{"formula": "orthorhombic TaInY2O7", "sg": "Ama2, #40", "xc": "DFT-PBEsol", "Debye temperature ΘD from the average sound velocity [K]": 408.8}
{"formula": "monoclinic PdCaBa", "sg": "P2_1/m, #11", "xc": "HISS", "Debye temperature ΘD from the average sound velocity [K]": 149.7}
{"formula": "orthorhombic Zn4SeTe3", "sg": "Pmm2, #25", "xc": "DFT-PBEsol", "Debye temperature ΘD from the average sound velocity [K]": 234.7}
{"formula": "Sr2AuAs", "sg": "R-3m", "xc": "MACE-MPA-0 (machine-learned potential)", "Debye temperature ΘD from the average sound velocity [K]": 156.0}
{"formula": "γ-magnesium dihydride", "case": "initial structure: Pbcn", "xc": "PET-OMAD-S (machine-learned potential)", "Debye temperature ΘD from the average sound velocity [K]": 695.9}
{"formula": "NaLaHfSnO6", "sg": "R3", "xc": "DFT-PBEsol", "Debye temperature ΘD from the average sound velocity [K]": 432.9}
{"formula": "monoclinic Ga3V2", "sg": "C2/m, #12", "xc": "DFT-PBEsol", "Debye temperature ΘD from the average sound velocity [K]": 447.5}
{"formula": "rhombohedral KCsH2", "sg": "R3m, #160", "xc": "DFT-PBEsol", "Debye temperature ΘD from the average sound velocity [K]": 189.6}
{"formula": "Hg2MgTe3", "sg": "Imm2", "xc": "DFT-PBEsol", "Debye temperature ΘD from the average sound velocity [K]": 145.0}
{"formula": "orthorhombic In2GaAlZn4Ba2", "sg": "Amm2, #38", "xc": "DFT-PBEsol", "Debye temperature ΘD from the average sound velocity [K]": 236.1}
{"formula": "triclinic Nb5TaHf2S12", "sg": "P1, #1", "xc": "DFT-PBEsol", "Debye temperature ΘD from the average sound velocity [K]": 344.0}
{"formula": "trigonal SnRb2H6", "sg": "P-3m1, #164", "xc": "DFT-PBEsol", "Debye temperature ΘD from the average sound velocity [K]": 248.9}